Simulation summary

Compound	Space group	System	Theory	Remark	Result
Y2Ni2Sn	Immm	(011) surface, ending in half a plane of Sn over YNi	DFT (r2SCAN)	-	work function 4.19 eV
RbSbS2	P-1	N on the S site, Wyckoff 2i, at 0.29 0.38 0.62 in direct coordinates	r²SCAN+rVV10 with HSE06 band edges	-	transition level above valence band (0/-1) 0.99 eV; transition level below conduction band (0/-1) 1.70 eV
Ti2Rh2SbAs	Pm	As vacancy, site 1b at 0.62 0.5 0.37	DD-RSH-CAM	further charges may be stable	transition level above valence band (+1/0) 0.42 eV; transition level below conduction band (+1/0) 0.93 eV; transition level above valence band (0/-1) 0.47 eV; transition level below conduction band (0/-1) 0.88 eV; transition level above valence band (-1/-2) 0.73 eV; transition level below conduction band (-1/-2) 0.62 eV
Hg2Ge2AsP3	C2	P vacancy, site 4c at 0.25 0.24 0.28, in the growth that favours it most	r²SCAN with HSE06 band edges	further charges may be stable	formation energy with Fermi level in mid gap 1.57 eV
Ta0.75Zr0.25Ir3	Pm-3m	random alloy	DFT (r2SCAN)	-	mean nearest neighbour distances (Ta–Ir) 2.76 Å; mean nearest neighbour distances (Zr–Ir) 2.79 Å
Zr3Pd4(11-20) surface	R-3	terminated by half a layer of Pd, with Zr beneath	DFT (r2SCAN)	-	work function 3.95 eV
zircon-type ZrSiO4	-	defect pair of Y on the Zr site and La on the Zr site	hybrid DFT (HSE06)	shallow levels aren't counted	lowest stable charge -2 e
ordered Hg0.75Cd0.25S	I-42m	La on the Hg site, 4d site at (0, 0.5, 0.25)	DD-RSH-CAM	-	transition level above valence band (+1/0) 0.99 eV; transition level below conduction band (+1/0) 0.00 eV